{"formula": "Sr3(BO3)As", "sg": "No. 194", "xc": "HSE06 with spin-orbit coupling where it matters, over all directions", "electron effective mass [m₀]": 0.28}
{"formula": "BaIn2Te4", "sg": "Cccm", "xc": "r²SCAN+rVV10, without spin-orbit coupling, over all directions", "electron effective mass [m₀]": 0.48}
{"formula": "Al2Te2Se", "sg": "No. 36", "case": "carriers: electrons", "xc": "HSE06 with spin-orbit coupling where it matters, over all directions", "electron effective mass [m₀]": 0.40}
{"formula": "inverse perovskite Ba3SiO", "case": "carriers: electrons", "xc": "HSE06 with spin-orbit coupling where it matters, over all directions", "electron effective mass [m₀]": 0.40}
{"formula": "wolframite indium tantalate", "xc": "HSE06 with spin-orbit coupling where it matters, over all directions", "electron effective mass [m₀]": 1.08}
{"formula": "Pr6OsBr10", "sg": "No. 2", "xc": "r²SCAN+rVV10", "electron effective mass [m₀]": 1.87}
{"formula": "lithium carbide", "sg": "No. 71", "xc": "r²SCAN, without spin-orbit coupling, over all directions", "electron effective mass [m₀]": 0.62}
{"formula": "ZnBe2S3", "sg": "No. 9", "xc": "r²SCAN, without spin-orbit coupling, over all directions", "electron effective mass [m₀]": 0.50}